Simulation summary

Task: estimate the r2SCAN-D4//ωB97X-D3(BJ) result for gas-phase RuOF fragmenting into RuF and atomic oxygen (remark: not checked against measurements; a ground state's spin is unsure).
Answer: D_0 5.36 eV

Task: estimate the B2GP-PLYP-D3(BJ)//ωB97X-D3(BJ) result for the gas-phase dissociation Si(OH)(OEt)3 → Si(OH)(OEt)2 + OEt (remark: not checked against measurements; a structure keeps a stray imaginary mode).
Answer: D_0 5.31 eV

Task: estimate the r2SCAN-D4//ωB97X-D3(BJ) result for Al(GeH3)Cl2 → AlCl2 + GeH3 (gas phase) (remark: not checked against measurements).
Answer: D_0 2.77 eV

Q: What does B2GP-PLYP-D3(BJ)//ωB97X-D3(BJ) give for ZrCl2(OH)2 → ZrCl2(OH) + OH (gas phase) (remark: not checked against measurements)?
A: The D_0 is 5.42 eV.

Task: estimate the B2GP-PLYP-D3(BJ)//ωB97X-D3(BJ) result for the gas-phase dissociation MgCl(OSiMe3) → Mg(OSiMe3) + Cl (remark: not checked against measurements).
Answer: D_0 4.70 eV

Task: estimate the PBE0-D3(BJ)//ωB97X-D3(BJ) result for the gas-phase dissociation (SiMe2OMe)2O → (CH3)2SiOSi(CH3)2OCH3 + OCH3 (parent molecule: 1,3-dimethoxytetramethyldisiloxane) (remark: not checked against measurements).
Answer: D_0 4.91 eV

Task: estimate the B2GP-PLYP-D3(BJ)//ωB97X-D3(BJ) result for the gas-phase dissociation CoCp(PH3) → CoCp + PH3 (remark: not checked against measurements).
Answer: D_0 1.71 eV

Q: What does r2SCAN-D4//ωB97X-D3(BJ) give for the gas-phase dissociation ZnCl(OtBu) → Zn(OtBu) + Cl (remark: not checked against measurements)?
A: The D_0 is 4.45 eV.

Q: What does PBE0-D3(BJ)//ωB97X-D3(BJ) give for the gas-phase dissociation RuFCl → RuCl + F (remark: not checked against measurements)?
A: The D_0 is 4.81 eV.

Task: estimate the ωB97M-V//ωB97X-D3(BJ) result for the gas-phase dissociation WF6(NHMe2) → WF5(NHMe2) + F (remark: not checked against measurements).
Answer: D_0 3.80 eV

Q: What does r2SCAN-D4//ωB97X-D3(BJ) give for gas-phase SiBrI2 fragmenting into SiI2 and atomic bromine (remark: not checked against measurements)?
A: The D_0 is 2.55 eV.

Task: estimate the ωB97M-V//ωB97X-D3(BJ) result for gas-phase SiHCl3 fragmenting into SiHCl2 and atomic chlorine (remark: not checked against measurements).
Answer: D_0 4.79 eV

Task: estimate the CCSD(T)//ωB97X-D3(BJ) result for the gas-phase dissociation TeEtF → TeF + C2H5 (remark: not checked against measurements).
Answer: D_0 2.24 eV

Q: What does PBE0-D3(BJ)//ωB97X-D3(BJ) give for the gas-phase dissociation BH3(PMe3) → BH3 + PMe3 (remark: not checked against measurements)?
A: The D_0 is 1.88 eV.

Q: What does CCSD(T)//ωB97X-D3(BJ) give for the gas-phase dissociation Ir(NMe2) → Ir + NMe2 (remark: not checked against measurements)?
A: The D_0 is 2.89 eV.

Task: estimate the CCSD(T)//ωB97X-D3(BJ) result for gas-phase PClBr2 fragmenting into PClBr and atomic bromine (remark: not checked against measurements).
Answer: D_0 2.53 eV

Task: estimate the CCSD(T)//ωB97X-D3(BJ) result for gas-phase B(GeH3)Cl2 fragmenting into B(GeH3)Cl and atomic chlorine (remark: not checked against measurements).
Answer: D_0 5.05 eV

Q: What does B2GP-PLYP-D3(BJ)//ωB97X-D3(BJ) give for the gas-phase dissociation HNMe2 → NMe2 + H (parent molecule: dimethylamine) (remark: not checked against measurements)?
A: The D_0 is 3.87 eV.

Q: What does PBE0-D3(BJ)//ωB97X-D3(BJ) give for gas-phase TaO2F fragmenting into TaO2 and atomic fluorine (remark: not checked against measurements)?
A: The D_0 is 5.82 eV.

Q: What does PBE0-D3(BJ)//ωB97X-D3(BJ) give for gas-phase GeOCl2 fragmenting into GeCl2 and atomic oxygen (remark: not checked against measurements)?
A: The D_0 is 3.19 eV.

Q: What does ωB97M-V//ωB97X-D3(BJ) give for the gas-phase dissociation SiMe2(OSiMe3) → SiMe2 + OSiMe3 (remark: not checked against measurements)?
A: The D_0 is 4.41 eV.

Task: estimate the B2GP-PLYP-D3(BJ)//ωB97X-D3(BJ) result for the gas-phase dissociation Mg(NH2)(OiPr) → Mg(OiPr) + NH2 (remark: not checked against measurements).
Answer: D_0 3.48 eV

Task: estimate the CCSD(T)//ωB97X-D3(BJ) result for the gas-phase dissociation PhNHMe → C7H8N (SMILES C[N]c1ccccc1) + H (parent molecule: N-methylaniline) (remark: not checked against measurements).
Answer: D_0 3.77 eV

Task: estimate the PBE0-D3(BJ)//ωB97X-D3(BJ) result for the gas-phase dissociation HfCl4(NH3) → HfCl3(NH3) + Cl (remark: not checked against measurements).
Answer: D_0 5.12 eV